{"compound": "amorphous In-Ga-Zn oxide (In:Ga:Zn = 1:1:4)", "system": "O atom (neighbours Ga at 1.91 Å (which has 4 O), Ga at 1.98 Å (4 O), Zn at 2.03 Å (4 O), In at 2.29 Å (5 O); 3.05 Å from the defect) at an O vacancy (charge +2; the missing O was bonded to 2 In and 2 Zn; nearest metals Zn at 2.2 Å, Zn at 2.2 Å, Ga at 2.7 Å, In at 2.8 Å and In at 2.9 Å)", "method": "r²SCAN ΔSCF", "remark": "not checked against measurements; a learned potential made the glass; without the cell's charged background, about 0.2 eV higher per unit of positive charge", "core-level O 1s binding-energy shift (relative to its element's mean in the defect-free film) [eV]": 0.79}
{"compound": "bare hexagonal La2O3(0001)", "system": "O atom (bonded to H and C, and to La of the surface; donating an H bond to O) of intact adsorbed MeOH, coverage 0.83 per nm²", "method": "HSE06 ΔSCF on r²SCAN+rVV10 geometries", "remark": "its lab check passed, but had no case like this; the substrate's O line converged slowly; at best metastable, as a reacted form is lower; a little less sure, as it converged slowly", "core-level O 1s binding-energy shift (relative to the substrate's own line) [eV]": 3.99}
{"compound": "low-cristobalite SiO2 (101) facet terminated by single silanols at 4.9/nm²", "system": "O atom (in C10H10O3Y; bonded to O and C; one of 2 alike) of the adsorbed product of the step O-Y(C5H5)2* + O3 → O-Y(C5H5)(C5H5O3)* (earlier: YCp3 binds at O-H and loses Cp as CpH), adsorbed at a surface density of 0.61 × 10¹⁴ per cm²", "method": "HSE06 ΔSCF on r²SCAN+rVV10 geometries", "remark": "not checked against measurements; the product may have lower forms; less sure, as electrons probably drifted into a level that the hole pulls down", "core-level O 1s binding-energy shift (relative to O bonded to O in gaseous O3) [eV]": -2.81}
{"compound": "amorphous Si3N4 with 4.3 F and 4.3 NH per nm²", "system": "O atom (in O2; bonded to O, and to Si of the surface) of reacted O3 (split into O (on N) and O2 (on Si)), coverage 0.86 per nm²", "method": "PBEsol ΔSCF on r²SCAN+rVV10 geometries", "remark": "not checked against measurements; one small patch, and a learned potential made the glass; the surface is metastable, as it has a lower form; other products may be lower", "core-level O 1s binding-energy shift (relative to O bonded to O in gaseous O3) [eV]": -3.66}